First-principles data

VSeBr in C2/m | r²SCAN+rVV10 | hole mass (at 12° from a) 2.0 m_e | hole mass (along b) 3.3 m_e | hole mass (at 12° from the normal to the ab plane) 5.3 m_e
C$_{3}$H$_{6}$Cl$_{4}$N$_{3}$O$_{2}$P$_{3}$ in Cmc2$_{1}$ | r²SCAN + SOC | r2SCAN gap with the coupling 4.72 eV